Formula  Functional  Remark  Eb of the adatom relative to the free atom (negative = bound) [eV]
single Ru adatom on the Cu_0.75Ir_0.25 top layer of Cu(100)  r²SCAN+rVV10  this method missed its lab check on metal adatoms; the adatom is metastable, as it's lower once it enters or rearranges the surface; the added element's arrangement is assumed  -4.639
Cu monomer on a monolayer of Al strained pseudomorphically to Ru(0001)  r²SCAN+rVV10  this method missed its lab check on metal adatoms; the added element's arrangement is assumed  -3.092